DFT results

CdSnTe2 in P4mm by rev-vdW-DF2 → near-Fermi-level density of states (DOS, window half-width ≈ 0.2 eV) 0.426 states/eV per atom
Li2SrGa2 in I4/mmm, biaxially strained by +3% in the (001) plane, cell otherwise fixed by LDA → near-Fermi-level density of states (DOS, window half-width ≈ 0.2 eV) 0.324 states/eV per atom
wurtzite ZnS in P6_3mc, +2.4% uniaxial deformation along [11-20] by PET-OMAD-S (machine-learned potential) → softest optical mode frequency at q = 0 (negative if unstable) 70.53 cm⁻¹
AlPS4 in P-42c, +2.4% biaxial strain in the (001) plane by PBE+D3(BJ) → softest optical mode frequency at q = 0 (negative if unstable) 71.78 cm⁻¹, mean high-frequency relative permittivity 4.714, long-wavelength refractive index n∞ averaged over polarisation directions 2.171, optical birefringence (extraordinary minus ordinary) -0.030
V2N in P42/mnm by MACE-MPA-0 (machine-learned potential) → cell volume per atom 10.8 Å³ per atom
AlB3N4 in Imm2 by GLLB-SC (remark: doubtful) → directionally averaged hole effective mass (harmonic mean) 1.244 m₀
CsGeBrI2 in Cm by r2SCAN → average electron effective mass 0.20 m₀
RuSe2 in Pnnm by PET-MAD-S 1.6 (machine-learned potential) → softest optical mode frequency at q = 0 (negative if unstable) 135.3 cm⁻¹
L12 Fe3Au by EAM (force field) → cell volume per atom 12.9 Å³ per atom
Sb2Se3, sheet by PBEsol (remark: without LO-TO splitting) → highest-frequency Γ mode without LO–TO splitting 212 cm⁻¹
rock-salt TaC, -1.5% uniaxial deformation along [001] by PET-MAD-S 1.6 (machine-learned potential) → strain-induced change in total energy 5.094 meV atom⁻¹, uniaxial stress (tension positive) -9.951 GPa
LuYAu6 in R-3m by PBEsol → cell volume per atom 19.2 Å³ per atom